When ordered HgSn0.5Ge0.5AsP (C2) is calculated with B1WC, the Hg2SnGeP4–Hg2SnGeAs4 mixing energy (I-4 endmembers as reference) is 6.390 meV per atom.